Au₅Cu₇ (space group C2/m, #12), neutral Cu vacancy (site 4 of 4), simulation box of 36 atoms
functional: DFT-r2SCAN
average outward displacement of the defect's nearest neighbors: -0.021 Å
maximum atomic displacement in the host lattice: 0.144 Å

Ta₅Mo₄ (space group I4/mmm, #139), (101) surface plane, 12.1 Å thick film
functional: DFT-HSE06
remark: doubtful: it includes the strain energy of another functional's geometry
E_surf: 3.28 J m⁻²

MnNi₅ (space group Cmmm, #65), (100) surface plane, 5.2 Å thick film
functional: vdW-DF-cx
density of states within about 0.2 eV of the Fermi energy: 1.723 states/eV per atom
degree of spin polarisation around EF: -44.82 %
max. atomic spin moment ms: 3.829 μ_B

B1 YN, substitutional C on the N site, sublattice concentration 1/16
functional: DFT-PBEsol
remark: doubtful: the moment doesn't fit the electron count, so bands are partly filled on this k-mesh
total spin magnetic moment of the cell: 0.778 μ_B
max. atomic spin moment ms: 0.268 μ_B

In2Ga5As2Sb5 (space group Imm2), Se substituting for As, 1 in 4
functional: DFT-r2SCAN
theoretical E_LUMO − E_HOMO: 0.000 eV

Ga2V2O7 (space group C2/m), (110) surface, 4.9 Å film
functional: SevenNet-0 (machine-learned potential)
E_surf: 0.48 J m⁻²

Li5AgV2S6Se2 (space group Cm)
functional: DFT-r2SCAN
ρ: 2.321 g/cm^3
average nearest-neighbour interatomic distance: 2.281 Å
cell parameter a: 14.21 Å
unit cell dimension b: 8.590 Å
unit-cell parameter c: 8.399 Å
β (conventional cell): 123.9 °

BaPt2 (space group Fd-3m), Pd substituting for Pt, 1 in 16
functional: r2SCAN+rVV10
density of states within about 0.4 eV of the Fermi energy: 0.425 states/eV per atom